We ran RPBE//r²SCAN+rVV10 on the reaction Si-H* + SiMe3(NMe2) → Si-SiMe3* + HNMe2 (ligand exchange on a hydrogen-ended surface) on Si(111):H with one H bonded to each outermost Si (cell cross-section 1.15 nm² parallel to the surface) (remark: not checked against measurements) and found that its adsorption energy prior to reaction, negative for binding is 0.24 eV, its E_rxn (separated products vs. separated reactants) is 0.46 eV, its ΔE_rxn from the separated reactants to the adsorbed products, prior to desorption is 0.65 eV and its E_des (product) is -0.19 eV.
When the reaction O-SiMe3* + Al2Me6 → O-Al2Me5* + SiMe4 (inhibitor's displacement; following O-H* + SiMe3(NMe2) → O-SiMe3* + HNMe2; the grafted Si is bonded to one O of the surface) on hydroxylated α-cristobalite SiO₂(101) with 4.9 single silanols per nm² (cell cross-section 1.63 nm² parallel to the surface) is calculated with RPBE//r²SCAN+rVV10 (remark: not checked against measurements), the adsorption energy prior to reaction, negative for binding is 0.42 eV, the E_rxn (separated products vs. separated reactants) is -0.10 eV, the reaction energy at the most stable site found, from separated reactants to separated products is -0.50 eV, the ΔE_rxn from the separated reactants to the adsorbed products, prior to desorption is 0.12 eV and the E_des (product) is -0.23 eV.